DFT results

We ran r2SCAN+rVV10 on Br1 Ge5 Y3 [#59] and found that its volumetric mass density is 5.99 g/cm3, its energy relative to competing phases is 40 meV/atom, its E_coh per atom is 4.78 eV atom⁻¹ and its DOS(EF) is 0.27 per eV per atom.
We ran r2SCAN+rVV10 on PbBi25MnThSe18S3 [P1] and found that its volumetric mass density is 8.04 g/cm3, its E_coh per atom is 3.16 eV atom⁻¹ and its DOS(EF) is 0.141 per eV per atom.
When inverse spinel CdIn₂S₄ [#74] is calculated with r²SCAN, the volumetric mass density is 4.80 g/cm3, the energy relative to competing phases is 53 meV/atom and the E_coh per atom is 3.29 eV atom⁻¹. When CdIn2S4 (Fd-3m) is measured, the density is 5 g/cm³.
We ran r²SCAN on Rb2 Si1 Te4 Zn1 [#121] and found that its volumetric mass density is 4.68 g/cm3, its energy relative to competing phases is 7 meV/atom and its E_coh per atom is 2.84 eV atom⁻¹.
We ran r2SCAN+rVV10 on In4 S3 Se1 [#156] and found that its volumetric mass density is 4.84 g/cm3, its energy relative to competing phases is 15 meV/atom and its E_coh per atom is 3.49 eV atom⁻¹.
When Tb1 Te4 Zr2 [#12] is calculated with r²SCAN, the volumetric mass density is 6.76 g/cm3, the energy relative to competing phases is 54 meV/atom and the DOS(EF) is 0.38 per eV per atom.
When Ge2 Ir1 [#10] is calculated with r²SCAN, the volumetric mass density is 11.11 g/cm3, the energy relative to competing phases is 28 meV/atom, the E_coh per atom is 5.20 eV atom⁻¹ and the DOS(EF) is 0.24 per eV per atom.
We ran r²SCAN on MgSbTe3 [R3m] and found that its volumetric mass density is 5.78 g/cm3, its E_coh per atom is 2.56 eV atom⁻¹ and its DOS(EF) is 0.715 per eV per atom.
We ran r²SCAN on low-temperature monoclinic BaBiO₃ [#14] and found that its volumetric mass density is 7.90 g/cm3, its energy relative to competing phases is -21 meV/atom and its E_coh per atom is 4.56 eV atom⁻¹. Measurements on BaBiO3 (orthorhombic) find a density of 7.88 g/cm³.
When Bi2MgCd2Br12 [P-31m] is calculated with r²SCAN, the volumetric mass density is 4.81 g/cm3 and the E_coh per atom is 2.50 eV atom⁻¹.
When La2AcBC2N [Cmcm] is calculated with r²SCAN, the volumetric mass density is 7.11 g/cm3, the energy relative to competing phases is 29 meV/atom, the E_coh per atom is 6.06 eV atom⁻¹ and the DOS(EF) is 0.31 per eV per atom.
We ran r2SCAN+rVV10 on Li2 Se2 Zn1 [#25] and found that its volumetric mass density is 4.04 g/cm3, its energy relative to competing phases is 43 meV/atom and its E_coh per atom is 3.20 eV atom⁻¹.
We ran r²SCAN on WC-type HfS [#187] and found that its volumetric mass density is 10.21 g/cm3, its E_coh per atom is 6.35 eV atom⁻¹ and its DOS(EF) is 0.057 per eV per atom.
We ran r²SCAN on Sc3Ti2Ge3 [Cmcm] and found that its volumetric mass density is 4.86 g/cm3, its energy relative to competing phases is 101 meV/atom, its E_coh per atom is 4.89 eV atom⁻¹ and its DOS(EF) is 0.52 per eV per atom.
We ran r²SCAN on Cu2 Li1 Se4 Ta1 [#111] and found that its volumetric mass density is 5.23 g/cm3, its energy relative to competing phases is 0 meV/atom and its E_coh per atom is 4.22 eV atom⁻¹.
When TaSi2 [I4/mmm] is calculated with r²SCAN, the volumetric mass density is 9.05 g/cm3, the E_coh per atom is 6.14 eV atom⁻¹ and the DOS(EF) is 0.259 per eV per atom. In experiments on TaSi2 (P6222), the density is 9.14 g/cm³ (given as specific gravity).
When Se2 Ta1 [#166] is calculated with r2SCAN+D4, the volumetric mass density is 8.31 g/cm3, the energy relative to competing phases is 22 meV/atom and the DOS(EF) is 0.37 per eV per atom. When Se2 Ta1 (α) is measured, the density is 8.6 g/cm³.
We ran r²SCAN on Pt1 Sc1 Te1 [#164] and found that its volumetric mass density is 7.52 g/cm3, its E_coh per atom is 4.97 eV atom⁻¹ and its DOS(EF) is 0.103 per eV per atom.
When As2 Ni4 Zr1 [#136] is calculated with LDA, the volumetric mass density is 8.96 g/cm3, the energy relative to competing phases is -16 meV/atom and the DOS(EF) is 0.90 per eV per atom.
When VSbO5 [P212121] is calculated with r²SCAN, the volumetric mass density is 3.93 g/cm3, the energy relative to competing phases is -30 meV/atom and the E_coh per atom is 5.04 eV atom⁻¹.
We ran r²SCAN on Ga2 S5 Sn2 [#33] and found that its volumetric mass density is 4.09 g/cm3, its energy relative to competing phases is -6 meV/atom and its E_coh per atom is 3.68 eV atom⁻¹. As measured, it has a density of 4.25 g/cm³ (orthorhombic, calculated from X-ray cell).
We ran r²SCAN on Bi3 O6 Y1 [#206] and found that its volumetric mass density is 8.17 g/cm3, its energy relative to competing phases is 101 meV/atom and its E_coh per atom is 4.65 eV atom⁻¹.
We ran r2SCAN+rVV10 on Sn1 Te8 [#152] and found that its volumetric mass density is 6.62 g/cm3, its energy relative to competing phases is 67 meV/atom, its E_coh per atom is 2.61 eV atom⁻¹ and its DOS(EF) is 0.47 per eV per atom.
When Hf1 N4 Sc3 [#221] is calculated with r²SCAN, the volumetric mass density is 6.75 g/cm3, the energy relative to competing phases is -1 meV/atom, the E_coh per atom is 6.88 eV atom⁻¹ and the DOS(EF) is 0.14 per eV per atom.